crystal, symmetry, functional, mass per unit volume [g cm⁻³], average nearest-neighbor distance [Å], cell parameter a [Å], b [Å], unit-cell edge length c [Å], average distance d_avg from As to the 4 nearest atoms [Å]
triclinic AlAsGa₃In₂P₅, "P1, #1", PBE, 4.181, 2.428, 5.690, 5.707, 8.968, 2.512